amorphous Ga-Zn oxide (Ga:Zn = 5:1), O atom (bonded to 3 Ga; 3.74 Å from the defect) at an O vacancy with two H 2.7 and 4.2 Å away (charge +2; as one H on metal and a hydroxyl; the missing O was bonded to 3 Ga; the metals nearest to the vacant site are Ga at 2.0 Å, Ga at 2.1 Å, Ga at 2.4 Å, Ga at 2.8 Å and Ga at 3.4 Å); LAK on r2SCAN geometries (remark: such values missed their lab check; a learned potential made the glass); oxygen-17 quadrupolar coupling C_Q 6.02 MHz
amorphous In-Ga oxide (In:Ga = 1:1), O atom (bonded to 2 In and 1 Ga; 3.52 Å from the defect) at interstitial H (charge -1; as a hydroxyl; nearest metals Ga at 2.6 Å, In at 2.7 Å, In at 2.9 Å, In at 2.9 Å and Ga at 2.9 Å); LAK on r2SCAN geometries (remark: such values missed their lab check; a learned potential made the glass; metals trap two of the electrons, and in HSE06 such forms are almost never as stable as charge +1); oxygen-17 quadrupolar coupling C_Q 4.71 MHz